* Si(100)-(2×1), with one Cl on each dimer atom, etch step Cl(g) → Cl (on its neighbour Si), with the surface's Si-Si parted (the first reaction of Cl• near the C-Si back bond of (*Si)2CCl2; once the site has reacted with 1 Cl2; C in place of the reacting Si atom), 1.18 nm² cell: RPBE//r²SCAN+rVV10 (remark: not checked against measurements; includes the strain of a crowded layer; the path was followed in a higher electronic state; without the halogen atom's spin-orbit coupling) reaction energy relative to the separated reactants -0.82 eV